r2SCAN predicts that Mo replacing Hf (MoHf) in Hf1 Mn1 (Fd-3m, no. 227) (1/12 substitution) (remark: doubtful) has a density of states within about 0.4 eV of the Fermi energy of 0.858 states/eV per atom, a spin polarisation in the vicinity of the Fermi level of 2.65 %, a total spin moment per cell of 6.257 Bohr magnetons and a maximum spin magnetic moment on a single atom of 3.263 Bohr magnetons.
PBEsol predicts that the Br1 Cl6 Cs2 Cu1(100) surface (I4/mmm, no. 139) (7.5 Å thin film) has a calculated minimum vertical band gap of 0.955 eV.